First-principles data

We ran DFT-PBEsol on PtOs2Ta2Sc2 (I4/mmm) and found that its phonon-limited electrical resistivity at 300 K in the lowest-resistivity direction is 12.44 μΩ·cm, its ratio of the resistivity along the least conductive direction to that along the most conductive is 3.03 and its square-wire resistivity ρ (w = 8 nm, T = 300 K) is 23.0 μΩ·cm.